Computed values

r2SCAN run on Os in P63/mmc, free-standing 0.43 nm thick (0001) film, 2 atomic layers finished: optimized spacing between layers 1 and 2, counted from the top surface = 2.008 Å
HSE06 run on bixbyite indium oxide in Ia3̄, Feᵢ center, net charge: +3, number of unpaired electrons: 5 finished: radial distance R of the 3 nearest O atoms from Fe = 1.97 Å, stretching force constant between iron and each of its 3 nearest oxygen atoms = 4.2 eV/Å², Fe–O distance (4th to 6th nearest O atoms) = 2.24 Å, Fe–O stretching force constant for the 4th to 6th nearest O atoms = -1.8 eV/Å², nearest-neighbor Fe–In distance = 2.66 Å, bond-stretching force constant k between Fe and its nearest In neighbor = 7.0 eV/Å²
scalar-relativistic ωB97M-V run on free pair of neutral strontium and tungsten atoms, lowest electronic state found, relative to the separated-atom limit (remark: not checked against measurements) finished: interatomic potential energy U(r) at r = 0.8 Å = 586.3 eV, interatomic potential energy U(r) at r = 0.9 Å = 362.9 eV, interatomic potential energy U(r) at r = 1 Å = 228.4 eV
harmonic transition-state theory on RPBE//rev-vdW-DF2 run on the reaction Ni(iPr-amd)2* → Ni(CH3CH(CH3)NC(CH2)NCH(CH3)CH3)(iPr-amd)* + H* on Ni/Si-terminated NiSi(111) precovered with 2.6 H per nm², 1.54 nm² cell, iPr-amd: N,N'-diisopropylacetamidinate (remark: the surface itself rearranges; the layer rearranges into a higher form than its reference, and a lower one may exist; may be too fast, as any rise to the separated fragments isn't counted; the reactant is unbound in this method, so this means little) finished: log10(k_f/s⁻¹) at 200 °C = 2.8, log10(k_f/s⁻¹) at 300 °C = 4.5, log10(k_f/s⁻¹) at 400 °C = 5.7
rev-vdW-DF2 run on Pt in place of one Cu atom 2.5 Å below the Cu(110) surface (remark: run without spin, though it may be magnetic) finished: perpendicular height of platinum measured from the outermost atoms of the clean surface = -2.44 Å, off-center displacement of Pt = 0.03 Å, d_min(Pt–Cu) = 2.55 Å, AIM atomic charge q_Pt = -0.62 e, largest atomic displacement in the host lattice = 0.11 Å
r2SCAN ΔSCF run on orthorhombic Hf₀.₅Zr₀.₅O₂ capacitor with TiN(111) electrodes and an excess of 5.6 oxygen atoms per nm², Hf atom (bonded to 7 O at 2.05 to 2.82 Å; 3.0 Å into the orthorhombic Hf0.5Zr0.5O2 from the electrode's outer plane that the polarization points towards) in a stack (remark: atoms' shifts narrowly missed their lab check; one small model of the interface; the oxide has a head-to-head domain wall; a final state screened by an electron from the metal, up to 1 eV under the poorly screened one; the oxide's binding energies are probably too high) finished: shift in Hf 4f core-electron binding energy (CEBE) on going from HfF₄ gas (vacuum-level zero) to the solid (Fermi-level zero) = -8.40 eV
r2SCAN+rVV10//rev-vdW-DF2 run on elementary step BH₂* + * → BH* + H* on Ir(211) (remark: the same calculation in rev-vdW-DF2 missed its lab check) finished: energy barrier for the surface reaction from the adsorbed initial state = 0.03 eV
rev-vdW-DF2 run on Hdmap adsorbed on Ni(111), Hdmap: 1-dimethylamino-2-propanol (remark: this method missed its lab check) finished: adsorption energy, with more negative values meaning stronger binding = -1.10 eV, E_f (vs. CH₄(g), H₂O(g), NH₃(g), H₂(g)) = 3.41 eV
r2SCAN run on amorphous Ga2O3, O atom (bonded to 3 Ga; 3.92 Å from the defect) at interstitial H (charge -1; as H on metal; nearest metals Ga at 1.6 Å, Ga at 1.7 Å, Ga at 2.5 Å, Ga at 2.6 Å and Ga at 3.2 Å) (remark: not checked against measurements; a learned potential made the glass; usually not the lowest form at this charge; without the cell's charged background, about 0.2 eV higher per unit of positive charge; with the core hole its sign may differ) finished: ΔE_B(O 1s, initial state) with respect to the pristine-film O average = -0.23 eV, O 1s BE shift (initial state only, same atom, defective minus pristine) = -0.19 eV
HSE06 + transition-state theory with a kT/h prefactor run on unsaturated Si bond on an Si atom bonded to one Ge, one O and one Si near the interface of HfO₂/SiO₂ on Si₀.₇₅Ge₀.₂₅(001) with the in-plane lattice constant of Si, 0.6 Å into the Si0.75Ge0.25 from interface 1, the upper (001) face of Si0.75Ge0.25 against SiO2, total charge -1, reaction: Si-H → H in one of that atom's back bonds (remark: one path at one site in one model; a carrier stays in the bands, so the reacting atoms have another charge; this method missed its lab check) finished: log10 k_f (k_f in s⁻¹, ZPE-corrected) at 125 °C = -14.6, log10 k_f (k_f in s⁻¹, ZPE-corrected) at 400 °C = -3.2
transition-state theory on optB88-vdW//r2SCAN+rVV10 (no better than guessing on published processes) run on pair of bare Mo(110) and, as its reference, amorphous Ta₂O₅ with 4.7 OH/nm², initial uptake of MoCl5 after the inhibitor 3-hexyne (100 Pa; a full layer wherever it stays), precursor partial pressure 10 Pa (remark: r2SCAN+rVV10 missed its lab check on sticking probabilities; first steps on ideal surfaces, not a film's selectivity; one patch of a glass that a learned potential made; the slab has a lower form; this approach missed its lab check on selectivity; uptake on Mo(110) is rough; uptake on Ta2O5 may be too high) finished: log10 of the uptake selectivity for Mo(110) over Ta₂O₅ (ratio of rates) at 250 °C = -0.8
HISS run on missing O atom near the interface of amorphous HfO₂ with amorphous InGaZnO₄, z = 5.2 Å into a-InGaZnO₄ (z = 0 at interface 2), bonding neighbors: 1 Ga, 2 In, E_F = 0 at the a-InGaZnO₄ VBM, O₂ molecules as chemical potential reference (remark: one site in one model; includes a wider rearrangement of the stack; not converged with the cell's size; a lower structure may be missing; not checked against measurements) finished: E_f (q = +2) = -2.92 eV
HSE06 on r2SCAN geometries run on a-InGaZnO (In:Ga:Zn = 3:1:2), Zn atom (neighbours O at 1.88, 1.98 and 2.04 Å; nearest metal In at 2.95 Å; 2.06 Å from the defect) at an O vacancy (charge +1; the missing O was bonded to 1 In, 1 Ga and 2 Zn; nearest metals Ga at 2.0 Å, Zn at 2.1 Å, Zn at 2.3 Å, In at 2.6 Å and Ga at 3.3 Å) (remark: a learned potential made the glass; this form is never the stable one in HSE06) finished: s-like net spin within the atom's PAW radius = 0.042 electrons, p-electron spin moment of the atom within its PAW sphere = 0.042 electrons, local d spin magnetization in the PAW sphere = 0.002 electrons
r2SCAN with HSE06 band edges run on wurtzite beryllium oxide in P6₃mc, C_{O} center finished: zero-phonon line (ZPL) for hole capture at q = -2 = 5.15 eV, structural relaxation energy after a defect of charge -2 captures a hole = 1.36 eV, average phonon energy ⟨ħω⟩ for hole trapping at a defect of charge -2 = 117 meV, Huang–Rhys factor (lower bound) for hole capture in the -2 charge state = 11.6, classical barrier for nonradiative hole capture in charge state -2 = 2.66 eV, spectral width of the emission at T = 300 K (h⁺ capture, initial q = -2) = 0.95 eV
r2SCAN-D4//ωB97X-D3(BJ) run on electron-impact ion-pair formation from gas-phase LaCl₃(C₂H₄) giving LaCl₂(C₂H₄)⁺ and Cl⁻ (remark: not checked against measurements) finished: 0 K thermochemical limit for the reaction = 7.29 eV
HSE06 run on polar Pca2₁ HfO₂ containing Lu on 12.5% of cation sites together with compensating O-site vacancies on 3.12% of O sites, zero stress, one Hf₂₈Lu₄O₆₂ special quasirandom structure (SQS) (remark: not checked against measurements) finished: isotropic aggregate bulk modulus, (K_V + K_R)/2 = 206 GPa, G_H = 95 GPa
r2SCAN ΔSCF on HSE06 geometries run on HfO₂/SiO₂ gate stack on Si₀.₅Ge₀.₅(001) biaxially strained to Si, Ge atom (bonded to 2 Si at 2.33 to 2.37 Å and 2 Ge at 2.39 to 2.42 Å; 1.9 Å into the Si0.5Ge0.5 from the Si0.5Ge0.5/SiO2 interface at the channel's lower face) in a stack (remark: atoms' shifts narrowly missed their lab check; one small model of the interface; the alloy is an ordered stand-in) finished: Ge 2p chemical shift from the average binding energy in the bulk-like region of the Si₀.₅Ge₀.₅ = -0.17 eV
RPBE//rev-vdW-DF2 run on elementary step CH₂NH₂* + * → CH₂NH* + H* on W(110) (remark: not checked against measurements) finished: reaction energy relative to isolated adsorbed species, without coadsorbate interactions = -0.80 eV
ωB97M-V/SMD//B3LYP-D4 with 12 explicit outer waters and a learned potential's vibrations run on aqueous conversion of C2H6O7P2²⁻ (singlet, protonated at alcohol O and phosphoryl O ×2) to C2H6O7P2²⁻ (singlet, closed by a hydrogen bond from an acidic OH to another of its oxygens, protonated at alcohol O and phosphoryl O ×2), ligand, in any protonation state: 1-hydroxyethane-1,1-diphosphonate (remark: not checked against measurements; unsure by about 10 kJ/mol) finished: ΔG° at 25 °C = 5.0 kJ/mol
r2SCAN+rVV10//rev-vdW-DF2 run on tetragonal diplatinum silicide (remark: not checked against measurements) finished: Gibbs energy of formation, harmonic approximation, 200 °C = -0.748 eV atom⁻¹, Gibbs energy of formation, harmonic approximation, 300 °C = -0.747 eV atom⁻¹, Gibbs energy of formation, harmonic approximation, 400 °C = -0.747 eV atom⁻¹
PBEsol on rescaled r2SCAN geometries run on TaN (tantalum nitride) in P6̄m2, carbon trapped by the nitrogen vacancy, C in 6-fold Ta coordination (remark: not checked against measurements) finished: interstitial C–vacancy binding energy without zero-point correction (positive = attractive) = 9.12 eV, zero-point-corrected vacancy binding energy E_bind of interstitial C (ZPE from r2SCAN, positive when binding is favorable) = 9.14 eV
transition-state theory on rev-vdW-DF2//r2SCAN+rVV10 run on AlN(0001) with three NH₂ and one NH₃ per four surface Al atoms, reaction N-H* + Ru(dmpd)2 → N-Ru(dmpd)* + Hdmpd (Ru(dmpd)2 = bis(2,4-dimethylpentadienyl)ruthenium), 1.00 nm² surface unit cell, gas-phase pressure of 10 Pa (remark: this method missed its lab check on sticking probabilities; a lower path may exist; an upper limit; the polar slab has an unscreened field) finished: log10 of the net rate per site in s⁻¹ at 150 °C, ignoring competing reactions = -25.3, log10 of the net rate per site in s⁻¹ at 250 °C, ignoring competing reactions = -20.7, log10 of the net rate per site in s⁻¹ at 350 °C, ignoring competing reactions = -17.5, log10 of the net rate per site in s⁻¹ at 450 °C, ignoring competing reactions = -15.1
r2SCAN run on a-InGaZnO (In:Ga:Zn = 4:2:3), O atom (bonded to 2 In, 1 Ga and 1 Zn; 3.22 Å from the defect) at interstitial H (charge -1; as H on metal; nearest metals In at 1.8 Å, Zn at 2.3 Å, In at 2.8 Å, Zn at 3.0 Å and Zn at 3.1 Å) (remark: not checked against measurements; a learned potential made the glass; usually not the lowest form at this charge; without the cell's charged background, about 0.2 eV higher per unit of positive charge; with the core hole its sign may differ) finished: ΔE_B(O 1s, initial state) with respect to the pristine-film O average = 0.17 eV, O 1s BE shift (initial state only, same atom, defective minus pristine) = 0.07 eV
r2SCAN-D4//ωB97X-D3(BJ) run on gas-phase ion-pair formation e⁻ + TaCl3(NMe2) → TaCl3⁺ + NMe2⁻ + e⁻ (remark: not checked against measurements) finished: 0 K thermochemical limit for the reaction = 10.76 eV
rev-vdW-DF2//r2SCAN+rVV10 run on HfCl₄ on unterminated Ge(111)-(2×2) adatom/rest-atom surface, undissociated, 0.60 molecules/nm² (remark: the same calculation in r2SCAN+rVV10 missed its lab check) finished: E_ad (negative values indicate attraction to the surface) = -0.82 eV
transition-state theory on rev-vdW-DF2//r2SCAN+rVV10 run on a-SiO₂ slab with 4.1 surface OH per nm², reaction [C5H9O2]* + MoO2Cl2 → Cl* + [C5H9O2]MoO2Cl at a full inhibitor layer of pivalic acid (bound by tBuCOOH + OH* → C5H9O2* + H2O; 2.8 per nm²), less one molecule per cell,, 1.45 nm² surface unit cell, gas-phase pressure of 10 Pa (remark: not checked against measurements; one patch of a glass that a learned potential made; the slab has a lower form; with estimated vibrations) finished: lg(k/s⁻¹) for the reaction starting from the adsorbed state, 400 °C = 1.7
HISS run on a Si dangling bond (backed by two C and one N) near the interface of nitrided SiO2 on 4H-SiC(11-20), 0.6 Å into the 4H-SiC from interface 2, total charge 0, reaction: Si• + H2O → Si-OH + H (remark: one path at one site in one model; the bonds that change differ from those named; an end point may not be fully relaxed; not checked against measurements) finished: transition-state energy, E_TS, with the bare neutral dangling bond and H₂O in the gas phase as the energy zero = 0.99 eV, ΔE_FS vs. DB⁰ + H₂O(g) = 0.02 eV
HSE06 on r2SCAN geometries (VASP) run on AlSb (aluminum antimonide) in F4̄3m, As_Sb at the ISF on the (111) plane, net charge 0 e (remark: not checked against measurements) finished: segregation energy at the site closest to the fault plane (negative = bound) = 0.015 eV, E_seg at the most stable site near the fault, negative for binding = 0.005 eV
RPBE ΔSCF on r2SCAN+rVV10 geometries run on clean Si-Co-Si trilayer-terminated CoSi₂(111), N atom (in H7NSi3; bonded to 3 Si, and to Si of the surface) of reacted trisilylamine (split into H7NSi3 (on Co and Si), H (on Co) and H (on Co and Si)), at a coverage of 0.91/nm² (remark: not checked against measurements; other products may be lower) finished: XPS chemical shift of N 1s vs. N bonded to 3 Si in SiH₃(NSi₂H₆)(g) (adsorbate-free surface work function added) = -0.75 eV
r2SCAN run on extra In atom in amorphous SiOₓ with x = 1.5, charge state +1, averaged over the lowest-energy site in each cell (remark: this method missed its lab check; the glass is a bond-switching model) finished: nearest-neighbor distance of In = 2.71 Å
PBEsol (partly with r2SCAN force constants) + T-matrix and Boltzmann transport run on diamond cubic Si in Fd-3m, interstitial Ni, neutral (remark: the same calculation in r2SCAN missed its lab check; rough, as an atom is too loosely held to be harmonic) finished: 300 K lattice thermal conductivity at a defect density of 1E17 cm-3 = 131 W/m-K, κ_lat(300 K) at a defect concentration of 1×10¹⁸ cm⁻³ = 127 W/m-K, κ_ph (T = 300 K, n_def = 1 × 10¹⁹ cm⁻³) = 108 W/m-K, κ_latt(300 K) at a defect concentration of 1×10²⁰ cm⁻³ = 63.1 W/m-K, 300 K lattice thermal conductivity at a defect density of 1E21 cm-3 = 25.7 W/m-K
HISS run on a Si dangling bond (backed by two Si and one O) with B in place of the Si near the interface of HfO2/SiO2 on Si(001), 0.6 Å into the Si from interface 1, the upper (001) face of Si against SiO2 (remark: one site in one model; one charge is only metastable; its depth differs with its charge; the same calculation in HSE06 missed its lab check) finished: defect level (+2/0) above E_V of silicon = -0.84 eV, defect level (+1/0) above E_V of silicon = -1.70 eV